Simulation summary

[Boltzmann equation in r2SCAN] pyrochlore yttrium hafnate [Fd-3m, No. 227]: mean width of the phonons, as a share of their frequency, at 300 K by the Boltzmann equation in r2SCAN = 15.57 %
[r2SCAN+U] LiNiC3O6 [P-31m, No. 162]: bulk modulus = 24 GPa